Computed values

DFT (PBEsol) predicts that the coincidence interface of tetragonal MoSi2(110) with bcc Ta(110) (3:7 coincidence cell, rotation angle 24.7°, Ta strained by 1.4% and -3.1%) (remark: not checked against measurements; an idealized interface) has a work of cleaving inside the MoSi2, leaving its interfacial layer attached of 4.30 J/m². r2SCAN meta-GGA predicts that the coincidence interface of tetragonal MoSi2(110) with N-terminated TiN(111) (4:9 lattice match, 0.1° rotation, strains of 0.9% and 0.6% in TiN) (remark: not checked against measurements; an idealized interface; a lower structure may exist) has a work of cleaving inside the MoSi2, leaving its interfacial layer attached of 4.23 J/m². r2SCAN meta-GGA predicts that the coincidence interface of tetragonal MoSi2(110) with Ti(0001) (4:9 coincidence cell, rotation angle 0.1°, Ti strained by 2.8% and 2.5%) (remark: not checked against measurements; an idealized interface) has a work of cleaving inside the MoSi2, leaving its interfacial layer attached of 3.75 J/m². r2SCAN+rVV10 gives the coincidence interface of tetragonal MoSi2(110) with N-terminated wurtzite AlN(000-1) (matched at 4:9 surface cells, rotated by 0.1°, AlN strained by -2.8% and -3.1%) (remark: not checked against measurements; an idealized interface; a lower structure may exist) a work of cleaving inside the MoSi2, leaving its interfacial layer attached of 3.75 J/m².